compound & functional & remark & ΔE_elec of reaction [eV] & free energy change of the reaction at 200 °C, 1 bar of each gas [eV] & free energy change of the reaction at 300 °C, 1 bar of each gas [eV] & free energy change of the reaction at 400 °C, 1 bar of each gas [eV] \\
\hline
reaction MoOF4(g) + 2/9 (CH3)3CNH2(g) → Mo(s) + 7/9 CF2O(g) + 1/9 CO2(g) + 1/9 N2(g) + 22/9 HF(g) & optB88-vdW//rev-vdW-DF2 & this method missed its lab check, putting depositions too far uphill & 3.54 & 2.00 & 1.70 & 1.40 \\